Formula, Symmetry, Case, Method, Absorption edge at α = 10 μm⁻¹ [eV], Spectral reflectance at 589 nm [%], Index of refraction n for 589 nm light, Absorption index k at 589 nm, Index of refraction n for 193 nm light, Absorption index k at 193 nm, measured
tetragonal Ge2HfO8Ti, No. 82, -1.6% (001) biaxial strain, HSE06, 4.550, 13.43, 2.157, 0.000, 2.558, 0.644, -
trigonal AgF6KPt, No. 149, "(0001)-plane biaxial strain: +2%, cell clamped out of plane", PBEsol, 2.235, 11.98, 2.053, 0.097, 2.649, 0.165, -
orthorhombic InO3Sb, No. 62, -, LAK, 3.187, 16.75, 2.385, 0.000, 2.262, 1.195, -
rhombohedral F6ITl, No. 166, -, HSE06, 4.928, 7.263, 1.738, 0.000, 1.416, 0.023, -
trigonal Al3B3N3P2Sb, No. 157, -, SCAN, 2.850, 25.96, 3.075, 0.075, 2.537, 1.496, -
rhombohedral Ba2BiO6Ta, -, under an applied pressure of 2 GPa, r2SCAN, 3.580, 16.68, 2.381, 0.000, 1.958, 1.552, -
rhombohedral NiPtSi2Ti2, No. 160, uniaxial strain ∥ [11-20]: +1.2%, r2SCAN, 1.588, 54.88, 5.775, 2.302, 2.006, 2.411, -
β-stannous sulfide, -, uniaxial strain ∥ [010]: +1.6%, rev-vdW-DF2, 1.338, 53.86, 5.238, 2.550, 0.950, 1.955, "unstrained SnS (orthorhombic): refractive index = 3.6 (single crystal, infrared, extrapolated to zero wavelength, excluding lattice and free-carrier parts, infrared reflection)"
tetragonal Ga4P3Sb, No. 121, -, r2SCAN, 2.371, 35.44, 3.935, 0.157, 1.395, 2.749, -
cubic magnesium telluride, No. 225, "ε = +1% along [001], all other strain components zero", M11, 8.070, 12.85, 2.118, 0.000, 2.548, 0.000, -
monoclinic Al6As5Sb, No. 6, -, HSE06, 3.324, 27.19, 3.179, 0.007, 1.574, 2.927, -
montroydite (HgO), Pnma, -2.4% uniaxial strain along [010], HSE06+D3(BJ), 3.493, 18.22, 2.490, 0.000, 2.188, 1.276, "unstrained HgO (yellow, Pnma): refractive index = 2.37"